ωB97M-V//ωB97X-D3(BJ) gives gaseous YCl3(PMe3) (name: trichloro(trimethylphosphine)yttrium) an Y 4d weight in the excess-electron MO of the relaxed anion of 41 %, an Y 5s weight in the excess-electron MO of the relaxed anion of 26 %, an added-electron orbital character not attributable to occupied free-atom shells (geometry-optimized anion) of 21 % and an excess-electron orbital RMS radius (optimised anion) of 2.3 Å.